DFT results

The etch step (*O)2SiF2 + HF(g) + H2O(g) → (*O)SiF3 + *OH + H2O(g) (HF breaking the Si-O back bond, with H2O as the proton's relay; once the site has reacted with 1 HF) on α-cristobalite SiO2(101) with 4.9 NH2 per 100 Å² (1.63 nm² cell) was studied in r2SCAN+rVV10 (remark: the surface is metastable, as it has a lower form), where its E_HOMO − E_vac of the slab before reaction equals -6.10 eV, its pre-reaction lowest unoccupied energy level of the slab with respect to vacuum equals -0.73 eV, its slab HOMO energy vs. vacuum after reaction, with any gas-phase product removed equals -6.03 eV and its lowest unoccupied eigenvalue of the reacted slab, referenced to the vacuum level, with no gas-phase products present equals -0.81 eV.

The etch step (*C)3Si• + CH3F(g) → (*C)3SiF + CH3(g) (the dangling bond taking F from CH3F) on 4H-SiC(0001) slab whose top-layer Si atoms are each capped with a single H (0.98 nm² cell) was studied in r2SCAN+rVV10 (remark: on the hexagonally stacked one of this polytype's two terraces), where its slab HOMO energy vs. vacuum after reaction, with any gas-phase product removed equals -6.31 eV, its lowest unoccupied eigenvalue of the reacted slab, referenced to the vacuum level, with no gas-phase products present equals -3.49 eV and its outward surface dipole change per cell from before to after the step, with any gas-phase product removed equals -0.10 e Å.